PBEsol on HSE06 geometries predicts that the Ga_Al–Vac_O pair in θ-Al2O3 (charge +1, spin 1/2, on the Al site with 4 O at a mean 1.77 Å and the O site with 3 Al at a mean 1.83 Å, about Cs symmetry, nucleus: O with 3 Al at 1.77 to 1.89 Å, 3.39 Å from the atom with the most spin, mean of 2 alike) (remark: this charge is never the stable one) has a ¹⁷O isotropic hyperfine coupling constant of -6.15 MHz, an axial component of the ¹⁷O hyperfine tensor, (A∥ − A_iso)/2 of -1.79 MHz, a ¹⁷O quadrupolar coupling constant C_Q of 3.36 MHz and an atomic spin population (Voronoi partitioning) of 0.015 electrons. LAK on r2SCAN geometries gives a Ga atom (bonded to 5 O at 1.90 to 2.03 Å) in amorphous Ga2O3 (a-Ga2O3) (defect-free, quenched sample 6) (remark: such values missed their lab check; a learned potential made the glass) a nuclear quadrupole coupling constant C_Q of ⁷¹Ga of 15.6 MHz. r2SCAN+rVV10 gives a nitrogen adatom on aluminum (110) a d_min(adatom–Al) at the lowest-energy adsorption site of 1.90 angstrom, a height above the topmost atom of the clean surface at the most stable adsorption site of -0.25 angstrom, a net Bader charge at the lowest-energy adsorption site of -2.62 e and an absolute Hirshfeld spin moment of the adatom at its most stable site of 0.00 Bohr magnetons. r2SCAN+rVV10 gives the band of the Si-O stretch of O bonded to Ir and Si (mixed with the rock of CH2 bonded to two C; 2 modes per cell) at the reacting site after the step O-H* + Ir(EtCp)(cod) → O-Ir(cod)* + EtCpH (cod = 1,5-cyclooctadiene) on α-cristobalite SiO2(101) with a single-silanol density of 4.9 nm⁻² (1.6 nm² cell) (remark: such values missed their lab check in r2SCAN+rVV10; the product may have lower forms) a ν̃_harm of the band's lowest-wavenumber component of 1012 cm⁻¹, a harmonic vibrational frequency of the band's highest mode of 1024 cm⁻¹, a harmonic wavenumber for polarization perpendicular to the surface of 1020 cm⁻¹ and a harmonic wavenumber for an electric field parallel to the surface of 1015 cm⁻¹. DFT-r2SCAN predicts that interstitial O in amorphous In-Ga-Zn-O with an In:Ga:Zn atomic ratio of 3:2:1 (at a site where it rests at charge 0 as a peroxide ion, with O bonded to In at 2.28 Å, In at 2.43 Å, In at 2.49 Å, and O bonded to In at 2.14 Å, In at 2.20 Å, In at 2.43 Å) (remark: a learned potential made the glass; not checked against measurements, and a related check on crystals missed; the RPA puts such levels lower in energy; one site in one model) has an E_c − ε(0/-2) of 1.05 eV. DFT-r2SCAN predicts that cubic SrF2 [Fm-3m, #225] (fluorite-type structure, in tension along [100], other stresses relaxed) (remark: past the first instability in r2SCAN) has a [010] lateral strain at a longitudinal tensile strain of 32.5% of -4.0 %, a [010] lateral strain at a longitudinal tensile strain of 35% of -3.8 %, a [010] lateral strain at a longitudinal tensile strain of 37.5% of -3.4 %, a [010] lateral strain at a longitudinal tensile strain of 40% of -3.0 %, a [010] lateral strain at a longitudinal tensile strain of 42.5% of -2.6 % and a [010] lateral strain at a longitudinal tensile strain of 45% of -2.2 %. DFT-HSE06 predicts that Ti_Hf in orthorhombic HfO2 [Pca2_1, #29] (charge +1, spin 1/2, about C1 symmetry, nucleus: O with 1 Ti at 1.89 Å and 2 Hf at 2.22 to 2.52 Å, 2.29 Å from the atom with the most spin) (remark: a lower, rearranged state exists; the electron may be partly the host's own) has a principal component of A(¹⁷O) with the smallest absolute value of 14.9 MHz, an intermediate-magnitude principal value of the ¹⁷O hyperfine tensor of 16.1 MHz, a ¹⁷O HFC principal value A_ii (greatest in magnitude) of -164 MHz and a core spin-polarisation contribution to A_iso(¹⁷O) of 52.6 MHz. DFT-HSE06 gives the Sc_Si–Vac_C pair in 4H-SiC (in its lowest form at each charge) (remark: the spin is unsure; not checked against measurements) an E_f(strained) − E_f(unstrained) for q = -1 at E_F = E_VBM, hydrostatic ΔV/V_0 = -1.5% of 98 meV, an E_f(strained) − E_f(unstrained) for q = -1 at E_F = E_VBM, hydrostatic ΔV/V_0 = +1.5% of -107 meV, a change in defect formation energy at -2% biaxial strain in the (001) plane for charge state -1, with the Fermi level at the VBM of -124 meV, a change in defect formation energy at +2% biaxial strain in the (001) plane for charge state -1, with the Fermi level at the VBM of -177 meV, a ΔE_form (-1% strain, uniaxial stress ∥ [100], q = -1, E_F at VBM, most stable orientation) of -167 meV and a ΔE_form (+1% strain, uniaxial stress ∥ [100], q = -1, E_F at VBM, most stable orientation) of -91 meV. r2SCAN on HSE06 geometries predicts that the In_Si–Ni_i pair in Si (charge 0, spin 1/2, about Cs symmetry, nucleus: Si with 4 Si at 2.33 to 2.45 Å and 1 Ni at 2.37 Å, 2.37 Å from the atom with the most spin, mean of 2 alike) has an atomic spin population (Voronoi partitioning) of 0.003 electrons. HISS gives an O vacancy with added 2 H near the interface of SiO2 on 4H-SiC(11-20) (0.6 Å into the amorphous SiO2 from interface 1) (remark: one site in one model; a nearby site is lower; a lower state of another sort isn't counted; not checked against measurements) an E_b relative to 2 free H atoms (positive if bound), at fixed charge q = +2 of 6.43 eV. LAK on r2SCAN geometries gives an O atom (bonded to 2 In and 1 Zn; 2.35 Å from the defect) at an O vacancy holding one H (charge -1; as H on metal; the missing O was bonded to 2 In and 2 Zn; nearest metals Zn at 1.7 Å, In at 2.2 Å, Zn at 2.3 Å, In at 2.6 Å and Zn at 3.7 Å) in a-In–Ga–Zn–O with cation ratio In:Ga:Zn = 3:1:1 (remark: such values missed their lab check; a learned potential made the glass; it may ionize in a larger cell; metals trap two of the electrons, and in HSE06 such forms are almost never as stable as charge +1) a NQCC C_Q for ¹⁷O of 4.96 MHz. ωB97M-V//ωB97X-D3(BJ) gives the gas-phase dissociative electron attachment e⁻ + Zr(vinyl)(NMe2)3 → Zr(vinyl)(NMe2)2⁻ + NMe2 (remark: not checked against measurements) a thermodynamic threshold energy at 0 K of 3.69 eV. DFT-r2SCAN predicts that oxygen vacancy in amorphous In–Ga–Zn–O (In:Ga:Zn = 1:3:6) (32 sampled sites that can trap electrons, Fermi level at the conduction band minimum) (remark: a learned potential made the glass; not checked against measurements) has a sites stable in the 0 charge state, as a share of all sites of 28 %. DFT-HSE06 gives interstitial O in amorphous In-Ga-Zn-O with an In:Ga:Zn atomic ratio of 1:1:2 (at a site where it rests at charge 0 as a peroxide ion, with O bonded to Ga at 1.93 Å, Zn at 2.04 Å, and O bonded to Ga at 1.89 Å, Zn at 1.97 Å, Fermi level at the conduction band minimum, against ½O2) (remark: a learned potential made the glass; not checked against measurements, and a related check on crystals missed; one site in one model) an E^f (q = -2) of -1.69 eV. DFT-HSE06 gives Au_C in cubic C [Fd-3m, #227] (charge +1, spin 1, about C3v symmetry, nucleus: Au with 7 C at 1.90 to 2.52 Å, part of the defect and with the most spin) (remark: transition-metal guests' couplings missed their lab check; the orbital term is left out, and may be large) an isotropic HFCC of gold-197 of -66.4 MHz and a ¹⁹⁷Au anisotropic hyperfine coupling b (A_∥ = a + 2b) of -22.0 MHz. DFT-HSE06 gives the Mn_Ga–P_N pair in GaN (in its lowest form at each charge) (remark: not checked against measurements) a (+1/0) charge transition level above the VBM at -1.5% hydrostatic volume change of 1.137 eV, a (+1/0) charge transition level above the VBM at +1.5% hydrostatic volume change of 1.073 eV, a Fermi level above E_V at which the stable charge state changes between +1 and 0, with -2% biaxial strain in the (001) plane of 1.197 eV, a Fermi level above E_V at which the stable charge state changes between +1 and 0, with +2% biaxial strain in the (001) plane of 0.872 eV, a Fermi level above E_V at which the stable charge state changes between +1 and 0, for the lowest-energy defect orientation at -1% strain under uniaxial stress along [100] of 1.122 eV and a Fermi level above E_V at which the stable charge state changes between +1 and 0, for the lowest-energy defect orientation at +1% strain under uniaxial stress along [100] of 1.096 eV. ωB97X-D3(BJ) predicts that HfHI3 + AlH3 → HfH2I2 + AlH2I (gas-phase ligand exchange) has a d(Hf–H) of the new bond in the first product of 1.83 angstrom, a Mayer bond order between the newly bonded Hf and H atoms in the first product of 0.98, a Hirshfeld charge q(Hf) in the first product of 0.55 e, a new Al–I bond length in the second product of 2.45 angstrom, a BO_Mayer(Al–I) of the new bond in product 2 of 1.20 and a Hirshfeld charge on Al in the second product of 0.46 e. DFT-r2SCAN predicts that an O atom (bonded to 1 In and 3 Zn; 3.66 Å from the defect) at interstitial H (charge -1; as a hydroxyl; nearest metals Zn at 2.3 Å, Zn at 2.5 Å, Zn at 2.5 Å, Zn at 2.5 Å and In at 2.8 Å) in amorphous InZnO_x (In/Zn = 1/5) (remark: such values missed their lab check; a learned potential made the glass; it may ionize in a larger cell; metals trap two of the electrons, and in HSE06 such forms are almost never as stable as charge +1; includes a lasting rearrangement of the glass) has a NQCC C_Q for ¹⁷O of -2.57 MHz and a quadrupolar asymmetry parameter η_Q of 0.33. r2SCAN ΔSCF on HSE06 geometries predicts that a Ga atom (bonded to 3 N at 1.97 to 2.07 Å and 1 Ga at 2.65 Å; 1.9 Å from the defect's centre; 4.5 Å into the GaN from the interface) (the lower in binding energy of 2 such) at an N vacancy (charge -1; 3.4 Å into the GaN from the interface) in a stack of (1-100) GaN capped with SiO2 (remark: atoms' shifts narrowly missed their lab check; one small model of the interface) has a Ga 2p CLS vs. the mean BE in the defect-free GaN interior of -0.90 eV. r2SCAN on HSE06 geometries predicts that Cu_Hf in tetragonal HfSiO4 [I4_1/amd, #141] (charge +1, spin 2, about C1 symmetry, nucleus: O with 1 Si at 1.63 Å, 1 Cu at 1.97 Å and 1 Hf at 2.28 Å, 1.97 Å from the atom with the most spin) (remark: a lower, rearranged state exists; the sign means little, as η is near 1) has a ¹⁷O quadrupolar coupling constant C_Q of 4.58 MHz. RPBE//rev-vdW-DF2 gives the reaction Sc(acac)3* → Sc(CH3C(O)CHC(CH2)O)(acac)2* + H* on Al/Sc-terminated Al3Sc(111) precovered with 6.9 H per nm² (2.03 nm² cell, acac: acetylacetonate) (remark: the search may have missed a lower arrangement of the layer) a change in transition-state energy from the clean surface, with both energies relative to the gas of 1.13 eV. DFT-HSE06 gives an O vacancy decorated with 2 H atoms in the interfacial region of Al2O3 on Ge(001) (0.4 Å into the amorphous Al2O3 from interface 1, the upper (001) face of Ge against Al2O3) (remark: one site in one model) a total spin magnetisation in charge state -1 of 1 Bohr magnetons and a Hirshfeld spin on the main spin-bearing atom, Ge, q = -1 of 0.40 Bohr magnetons. DFT-HSE06 gives Ti on Al's site in a stack of amorphous Al2O3 between Ru(0001) electrodes (2.3 Å from the electrode's outer plane at interface 1, at a site bonded to 3 O + 2 Ru, 10.5×10¹³ per cm²) (remark: one site in one model; another form of the defect shifts it differently; run without spin; only its sign was checked against measurements) a change in the barrier to electrons at the gate electrode (positive when the effective work function goes up) of -0.18 eV. optB86b-vdW on r2SCAN geometries gives Pt on V's site in V2N [P-31m] (rich limits set by the pure elements or spontaneous vacancies, ignoring other compounds) (remark: not checked against measurements) a defect formation energy of dissolved Pt, V-rich chemical potentials, bulk Pt reference of 3.11 eV and a defect formation energy of dissolved Pt, N-rich chemical potentials, bulk Pt reference of 1.47 eV. DFT-r2SCAN gives an O atom (bonded to 1 In and 2 Ga; 2.90 Å from the defect) at an O vacancy with one H 3.4 Å away (charge -1; as H on metal; the missing O was bonded to 3 In and 1 Ga; the metals nearest to the vacant site are In at 1.5 Å, In at 2.0 Å, Ga at 2.2 Å, In at 3.3 Å and Ga at 3.6 Å) in amorphous InGaO_x (In/Ga = 1/1) (remark: not checked against measurements; a learned potential made the glass; metals trap two of the electrons, and in HSE06 such forms are almost never as stable as charge +1; without the cell's charged background, about 0.2 eV higher per unit of positive charge; with the core hole its sign may differ) an initial-state oxygen 1s core-electron binding energy minus its mean value in the film without defects of 0.29 eV and a ΔE_B(O 1s, initial state) with respect to the same site in the defect-free cell of 0.00 eV. r2SCAN+rVV10 gives a top Ga atom (originally bonded to 5 F) carrying 2 OiPr (the surface has 2 F fewer) on GaF3(01-12) at its fivefold site (2.01 nm² cell) (remark: a state may be metastable) a q_Bader(Ga) of 2.15 e, a total Bader charge of the ligands of -1.10 e, an outward displacement Δz of the gallium atom of 0.28 angstrom, a bond length from the Ga atom to its nearest bonded surface atom of 1.93 angstrom and a number of bonds still linking the Ga atom to the surface of 4. DD-RSH-CAM predicts that interstitial Ta in ZrSiO4 [I41/amd] (remark: a lower state may be missing; spin-orbit coupling matters here, and is left out; less sure for a partly filled d or f shell; a charge may not be stable; this method missed its lab check) has an ε(+4/+3) − E_v of 4.00 eV and an E_c − ε(+4/+3) of 4.00 eV. LAK with a full core hole on r2SCAN geometries predicts that an O atom (neighbours Ga at 1.89 Å (which has 5 O), Ga at 1.92 Å (5 O), Ga at 2.04 Å (5 O)) in amorphous GaZnO_x (Ga/Zn = 5/1) (defect-free, quenched sample 7, 1 eV broadening, energy scale calibrated to ZnO's measured peak) (remark: such values missed their lab check; a learned potential made the glass) has an onset energy of the oxygen K-edge NEXAFS spectrum at the 0.25 Mb level of 532.06 eV, an intensity-weighted mean energy of the O K-edge absorption (528–548 eV) of 538.83 eV, a photon energy of the 1st of 3 absorption maxima at the oxygen K edge of 534.0 eV, an O K-edge XAS peak position (peak 2 of 3) of 538.2 eV and an E_peak (O K-edge absorption, peak 3 of 3) of 541.6 eV. HISS + one-dimensional multiphonon theory with HSE06 coupling predicts that the Ge_Al–Vac_N pair in AlN (net spin 0 μB at charge -2 and 1 μB at charge -3) (remark: such values missed their lab check badly, and real capture can be far faster) has a σ_n(T = 300 K) for direct multiphonon capture of an electron at a defect of charge -2 of 7.5e-20 cm². r2SCAN+rVV10 gives the reaction Ge-Se + HF → Ge-F + H-Se of one molecule with one Ge-Se bond in amorphous GeSe (at one 2.4 Å bond picked as typical, with the attacked Ge bonded to 2 Se and 2 Ge, and the leaving Se to 2 Ge at an angle of 96° to the bond, with the molecule beside it, before it reacts) (remark: a learned potential made the glass) a r(Ge_attacked–Se_leaving) of 2.39 angstrom, a Ge–F_mol distance at the attacked Ge of 4.77 angstrom, a F–H distance (F from the molecule, H the transferred atom) of 0.97 angstrom and a r(leaving Se···transferred H) of 3.29 angstrom. DFT-HSE06 predicts that C on O's site with added H near the interface of amorphous HfO2 on amorphous In3GaZn2O8 (0.5 Å into the amorphous In3GaZn2O8 from interface 1) (remark: one site in one model; includes a wider rearrangement of the stack; the passivant doesn't stay bonded at the defect; not checked against measurements) has a dissociation energy for release of a free H atom, defect charge q = +4 in both initial and final states of 2.18 eV and a dissociation energy for release of a free H atom, defect charge q = +3 in both initial and final states of 3.32 eV. harmonic transition-state theory on rev-vdW-DF2 gives the reaction SiH2Cl2* → SiH2Cl* + Cl* on Si-terminated MnP-type RhSi(011) (axes b < a < c) precovered with 8.8 Cl per nm² (1.58 nm² cell) (remark: this method missed its lab check on clean surfaces' barriers; the layer rearranges into a higher form than its reference, and a lower one may exist; an adsorbed state may be short-lived) a log10 k_b (s⁻¹ per site, unit coverages) at 300 °C of -1.5.